DFT results

LDA predicts that hexagonal Cu₂BaSi (space group P6₃/mmc) has a volume of 20.1 Å³/atom.
rSCAN predicts that orthorhombic B₂NP (space group Pmn2₁) has a hole mass (harmonic mean over directions) of 0.351 m_e.